monoclinic ZrO2 (P21/c), Tc on Zr's site, charge -3, spin 1, about C1 symmetry, nucleus: Zr with 7 O at 2.13 to 2.30 Å and 1 Tc at 2.71 Å, 2.71 Å from the atom with the most spin
functional: r²SCAN on HSE06 geometries
remark: hardly checked against measurements for such a metal; this charge is never the stable one; the ground state is unsure; the isotropic part is numerically unsure by about 3 MHz; the isotropic part lacks core polarization; in a test radical the isotropic part was over 25% off the all-electron value
isotropic ⁹¹Zr hyperfine coupling a: -0.42 MHz